Calculated properties

crystalline germanium (Fd-3m) with 6.8×10²⁰ cm⁻³ of magnesium impurities occupying 1.56% of the lattice sites, periodic dopants in charge state q = 0, undoped lattice parameters from r2SCAN, w/o SOC, CB edge taken as E_c(L) / HSE06 on r²SCAN geometries (remark: not checked against measurements) / distance of the Fermi level below the top of the valence band when as many holes are added to the undoped host's rigid bands: 0.489 eV / density of states at the Fermi energy for a rigid-band model of the pristine host with equal hole density: 4.7e+21 per eV per cm³
near-interfacial V_O in Si0.75Ge0.25(001)/SiO2/HfO2 (Si0.75Ge0.25 pseudomorphic to Si), 1.2 Å into the amorphous SiO2 from interface 1, the upper (001) face of Si0.75Ge0.25 against SiO2, total charge 0, reaction: Si-Si + H2O → Si-OH + H-Si / HISS (remark: one path at one site in one model; may include a change elsewhere in the stack; not checked against measurements) / energy of the reaction-path starting point relative to the neutral site and H2O at infinite separation: -0.11 eV / E_TS relative to neutral site + H2O(g): 0.37 eV / energy of the final state with respect to the neutral site plus free H2O: -2.62 eV
Ge substituting for Ta in amorphous Ta50C25N25, unweighted average over sites / DFT-r2SCAN (remark: not checked against measurements; a learned potential made the glass; only 2 sites gave a value; sites were chosen for an easy hop of the host's atom) / energy gained on bringing a Ta vacancy from far away to a neighbouring site: -0.54 eV / migration energy for exchange with a neighbouring Ta vacancy: 0.19 eV / activation energy of the vacancy hop relative to that of Ta itself (difference in barriers minus vacancy binding): -0.32 eV
cassiterite (SnO2), gold dopant on a tin site (Au_Sn), charge state 0, total spin 1/2, point group close to C2h / DFT-HSE06 / total gold spin population: 0.42 electrons / total oxygen spin population: 0.57 electrons / total tin spin population: 0.01 electrons
cubic diamond (C), oxygen–beryllium complex (O_C–Be_C), ground-state configuration in each charge state / DD-r²SCAN / E(0/-) - E_VBM: 2.29 eV / pressure coefficient of the energy separation from the VBM up to the (0/-1) level: 9 meV/GPa / pressure dependence of the (0/-1) level depth below E_C, d(E_C − E_T)/dP: -4 meV/GPa
amorphous In-Zn-O with In:Zn = 1:2, Zn atom (bonded to 4 O; 2.75 Å from the defect) at an O vacancy holding two H (charge 0; as two H on metals; the missing O was bonded to 1 In and 3 Zn; nearest metals Zn at 1.8 Å, In at 1.8 Å, Zn at 2.2 Å, Zn at 2.7 Å and In at 3.2 Å) / HSE06 on r²SCAN geometries (remark: such values missed their lab check; a learned potential made the glass) / ⁶⁷Zn NQCC (C_Q): 25.2 MHz
molybdenite (MoS2) [P6_3/mmc, #194], rhenium dopant on a molybdenum site (Re_Mo), spin state with total moment 0 μB for defect charge +1 and 1 μB for defect charge 0 / DD-r²SCAN + one-dimensional multiphonon theory with HSE06 coupling (remark: the carrier changes its orbital on the way; other routes probably dominate; such values missed their lab check badly, and real capture can be far faster) / direct non-radiative multiphonon capture cross-section for holes at 300 K, defect initially in charge state 0: 3.5e-22 cm²
reaction in water in which HF and H3O⁺ jointly split the Hf–N bond of a Hf(OH)3-NH2 cluster mimicking an oxidized hafnium nitride surface, route starting with metal binding of the new group, in 1 M pre-associated etchant with 3 extra explicit solvent waters / ωB97M-V/C-PCM//B3LYP-D4 (remark: this method missed its lab check; the metal has fewer neighbors than in many solids, so may react far more easily than its film; the metal may hold too few waters; ωB97M-V's barriers on metals are below measured ones) / free energy of activation ΔG_act (25 °C, max. rise from reactants or any prior minimum): 43.8 kJ mol⁻¹ / log10 of the reaction rate per bond in 1/s from the Eyring equation at 25 °C with the preassociated etchant complex at 1 M: 5.1
amorphous In-Ga-O with In:Ga = 3:1, In atom (bonded to 7 O; 3.89 Å from the defect) at interstitial H (charge -1; as H on metal; nearest metals Ga at 1.6 Å, Ga at 2.9 Å, In at 2.9 Å, In at 3.0 Å and Ga at 3.2 Å) / DFT-r2SCAN (remark: such values missed their lab check, which had only other elements; a learned potential made the glass; usually not the lowest form at this charge) / C_Q(¹¹⁵In): -180 MHz / electric field gradient asymmetry parameter: 0.34
N on Si's site with added H near the interface of Si4O5N2 on Si(001), 2.1 Å into the Si from interface 1 / DFT-HSE06 (remark: one site in one model; its depth differs with its charge) / net spin magnetic moment in charge state -2: 0.00 Bohr magnetons
pristine MgO(100), surface Mg atom (bonded to 5 O, and to N of the adsorbate; 0.2 Å above the adsorbate-free surface's top heavy atom; one of 3 alike) beside intact adsorbed Zr(NMe2)4, adsorbate coverage of 0.71 per nm² / r²SCAN ΔSCF on r²SCAN+rVV10 geometries (remark: its lab check passed, but had no case like this) / XPS chemical shift of Mg 2p3/2 from the substrate component: 0.36 eV / initial-state contribution to the substrate-referenced magnesium 2p3/2 binding-energy shift: 0.33 eV / Mg 2p3/2 core-level shift from the substrate line (final-state part only): 0.03 eV
clean NiSi(010) surface (indexed in Pnma with b as the shortest axis), surface Ni atom (bonded to 4 Si, and to Hf of the adsorbate; 0.1 Å below the adsorbate-free surface's top heavy atom) beside intact adsorbed Hf(NMe2)4, adsorbate coverage of 0.44 per nm² / r²SCAN ΔSCF on r²SCAN+rVV10 geometries (remark: its lab check passed, but had no case like this; the thin slab distorts; the surface is metastable, as it has a lower form; partly dissociated, with a bond stretched by over 18%; its calibration, in a metal, may not carry over) / Ni 2p3/2 core-level binding energy (CLBE, Fermi-level reference, aligned to one measured peak): 853.08 eV
ZrO2:Sr,Nb (6.25 and 12.5 cat%, respectively) in the monoclinic P21/c phase, relaxed lattice parameters and positions (zero stress), one Zr26Nb4Sr2O64 SQS, no configurational averaging / DFT-r2SCAN (remark: not checked against measurements) / mean optical dielectric constant: 4.96
gas-phase oxidative addition Rh(C2H4)2(acac) + N2H4 → Rh(C2H4)2(acac)(NH2)2, acac: acetylacetonate / ωB97X-D3(BJ) / d(N–N) of the cleaved bond in the product: 2.89 Å / product-state N–N bond order from Mayer analysis (bond broken in the reaction): 0.00 / interatomic distance of the shorter new Rh-N bond in the product: 1.98 Å / Rh-N Mayer bond order of the shorter new bond in the product: 1.00 / equilibrium Rh-N distance of the longer new bond in the product: 2.00 Å / rhodium–nitrogen Mayer bond order, longer new bond in the product: 1.04
ordered Ga0.75Al0.25P [P-43m, #215], copper in an interstitial position (Cu_i), ordered alloy / r²SCAN with HSE06 band edges (remark: a lower state may be missing) / highest thermodynamically stable charge state: 1 e / lower limit of the stable charge states: 0.00 e
reaction HfCp2N* → HfCp2* + N* on Hf/N-terminated HfN(100) / RPBE//rev-vdW-DF2 (remark: an adsorbate's ring lies on the surface, and has nearly left its metal; the barrier may be far too high, as the path may not begin at the reactant's lowest pose) / E_a from the adsorbed reactant: 2.54 eV
c-BAs, titanium dopant on a boron site (Ti_B), spin state with total moment 1 μB for defect charge 0 and 2 μB for defect charge -1 / DD-r²SCAN / ΔQ (0/-1): 0.57 amu^½ Å / peak atomic displacement for the 0/-1 charge-state pair: 0.02 Å
ordered Hf0.5Zr0.5O2 [Pc, #7], lanthanum–fluorine complex (La_Hf–F_O), polar orthorhombic phase, Hf and Zr in alternate (001) planes, charge +1, spin 1/2, on the O site with 1 Hf and 2 Zr at a mean 2.11 Å, about C1 symmetry, nucleus: O with 2 Hf at 2.03 to 2.15 Å and 1 Zr at 2.16 Å, 4.55 Å from the atom with the most spin / DD-PBE0 on HSE06 geometries (remark: a lower, rearranged state exists) / isotropic ¹⁷O hyperfine constant A_iso: -3.16 MHz / ¹⁷O anisotropic HFCC A_aniso (A∥ = A_iso + 2A_aniso): -3.94 MHz / electric quadrupole interaction constant eQV_zz/h of O-17: 1.35 MHz / Voronoi atomic spin population ρ: 0.022 electrons
4H-SiC, vanadium dopant on a silicon site, 4H polytype, charge -1, spin 1, on the quasi-cubic site of Si, about C3v symmetry, nucleus: C with 3 Si at 1.85 Å and 1 V at 2.06 Å, 2.06 Å from the atom with the most spin / PBEsol on HSE06 geometries / isotropic ¹³C hyperfine coupling constant: -12.3 MHz / ¹³C anisotropic hyperfine parameter b (A∥ = a + 2b): 0.50 MHz / Voronoi atomic spin population ρ: 0.009 electrons
amorphous Ga-Zn-O with Ga:Zn = 1:1, O atom (neighbours Ga at 1.84 Å (which has 4 O), Ga at 1.92 Å (5 O), Zn at 1.97 Å (4 O)), undefected host, quenched structure no. 6, broadening width 1 eV, energies corrected to reproduce the experimental peak in ZnO / r²SCAN with a full core hole (remark: not checked against measurements; a learned potential made the glass) / O K-edge XAS peak cross-section (1st of 3 peaks): 1.24 Mb / oxygen K-edge photoabsorption cross section at peak 2 of 3: 1.02 Mb / O K-edge XAS peak height (absolute cross section, 3rd of 3 peaks): 0.48 Mb
(111) surface of nickel with one adatom, reaction Ni* + 2 CH3COOH(g) → Ni(CH3COO)2(g) + H2(g) at the added Ni atom (originally bonded to 3 Ni), periodic surface cell, 1.30 nm² in area / rev-vdW-DF2//r²SCAN+rVV10 (remark: not checked against measurements; a structure isn't fully relaxed; another spin state is close in energy) / net reaction energy per atom removed: 0.23 eV
a single Mo adatom on Ag(111) under 1.5% of biaxial compression / RPBE (remark: the same calculation in r2SCAN+rVV10 missed its lab check on metal adatoms) / adsorption energy referenced to the isolated gas-phase atom (negative if bound): -1.384 eV
rhombohedral AlLaO3, molybdenum in an interstitial position (Mo_i), atoms exchanged with reservoirs of the pure elements / rev-vdW-DF2 with HSE06 band edges (remark: a lower state may be missing; not checked against measurements) / formation energy with the Fermi level at midgap: 8.84 eV / favored charge state for the Fermi level at the gap center: 3 e
(Zn, Ti) co-doped layered hexagonal GaN with 16.7% Zn and 16.7% Ti on the cation sites, layers held flat, epitaxially strained to the (0001) plane of the wurtzite phase at -2% biaxial strain, single Ga32Zn8Ti8N48 SQS / DFT-PBEsol (remark: not checked against measurements) / energy relative to the wz film: 489.4 meV per formula unit
Ti2CN [I4_1/amd, #141], O trapped at a vacancy of Ti / DFT-r2SCAN (remark: not checked against measurements; the lowest interstitial has a host atom off its site, which may take a high barrier to reach; in the undisturbed crystal it would dissolve less, bind to vacancies much more strongly and perhaps move faster) / log₁₀ c_v for 50% O trapping at 100 °C (c_v in vacancies per host atom): -55.8 / log₁₀ c_v for 50% O trapping at 400 °C (c_v in vacancies per host atom): -30.9 / log₁₀ c_v for 50% O trapping at 800 °C (c_v in vacancies per host atom): -19.4
zincblende ZnS [F-43m, #216], titanium dopant on a zinc site (Ti_Zn), spin state with total moment 0 μB for defect charge +2 and 1 μB for defect charge +1 / DD-r²SCAN / ΔQ (+2/+1): 2.00 amu^½ Å / peak atomic displacement for the +2/+1 charge-state pair: 0.09 Å
bixbyite In2O3, arsenic dopant on an oxygen site (As_O), spin state with total moment 1 μB for defect charge +2 and 0 μB for defect charge +1 / HISS + one-dimensional multiphonon theory with HSE06 coupling (remark: it has rearranged away from the named sites; one charge is never the lowest (negative U); other routes probably dominate; such values missed their lab check badly, and real capture can be far faster) / σ_n (direct multiphonon, 300 K, q = +2): 4.8e-16 cm²
antipolar o-Hf0.5Zr0.5O2 (001) film (Pbca, freestanding, 6 cation layers thick), indexed on a 10.0 × 5.2 × 5.1 Å cell, Hf and Zr in alternate planes, bare, doped with 1 Ge for Hf per 53 Å² cell, dopants in the outermost cation layer / r²SCAN+rVV10 (remark: not checked against measurements) / layer-resolved mean bond-vector change on doping, cation layer 1 from the dopant side: 0.68 Å / layer-resolved mean bond-vector change on doping, cation layer 2 from the dopant side: 0.18 Å / layer-resolved mean bond-vector change on doping, cation layer 3 from the dopant side: 0.07 Å / layer-resolved mean bond-vector change on doping, cation layer 4 from the dopant side: 0.03 Å / layer-resolved mean bond-vector change on doping, cation layer 5 from the dopant side: 0.01 Å / layer-resolved mean bond-vector change on doping, cation layer 6 from the dopant side: 0.01 Å
amorphous multicomponent oxide with In, Ga and Zn cations in a mole ratio of 1:3:2, O atom (bonded to 2 Ga and 1 Zn; 3.89 Å from the defect) at interstitial H (charge -1; as H on metal; nearest metals Ga at 1.6 Å, Zn at 2.3 Å, Zn at 2.4 Å, Ga at 2.7 Å and Zn at 3.1 Å) / DFT-r2SCAN (remark: not checked against measurements; a learned potential made the glass; usually not the lowest form at this charge; without the cell's charged background, about 0.2 eV higher per unit of positive charge; with the core hole its sign may differ) / O 1s binding energy shift without final-state effects, relative to the O average in the defect-free film: -0.40 eV / O 1s BE shift (initial state only, same atom, defective minus pristine): -0.15 eV
elementary step Mo(C6H6)(CO)3(ads) → Mo(cyclo[CCHCHCHCHCH])(CO)3(ads) + H(ads) on Mo(110) precovered with 1.7 C6H6 nm⁻², slab area 1.75 × 10⁻¹⁴ cm² per cell / rev-vdW-DF2 (remark: this method missed its lab check on clean surfaces' barriers; the barrier may be too high, as the path starts above the reactants' lowest state) / E_a from the adsorbed reactant: 2.16 eV / saddle-point energy with respect to the gaseous reactant: -3.24 eV
Fe monomer at an A step (square microfacet) on Hf(0001) / DFT-PBEsol (remark: functionals disagree on its spin) / adsorption energy difference between the foot of the step and the terrace (step minus terrace, negative if the step is favored): -1.107 eV
clean Ru(0001), band of the in-plane vibration of H bonded to three Ru (mixed with the up-and-down vibration of H bonded to three Ru; the higher in wavenumber of 2 such; one mode per cell) at the reacting site after the step C5H5* → C5H4* + H* (earlier: Cp is adsorbed alone), computational cell 1.0 nm² in area / rev-vdW-DF2 (remark: such values missed their lab check in r2SCAN+rVV10; the product may have lower forms) / harmonic frequency: 792 1/cm